{"formula": "substitutional Pd impurity at a lattice site 0.3 Å beneath the (101̄1) surface of Ru", "xc": "BEEF-vdW on rescaled rev-vdW-DF2 geometries", "remark": "the same calculation in rev-vdW-DF2 missed its lab check on pure metals", "substitution energy of Pd for Ru relative to bulk Pd and bulk Ru [eV]": -0.30, "E_seg (vs. equivalent site 4.4 Å deep, negative when this site is preferred) [eV]": -0.88}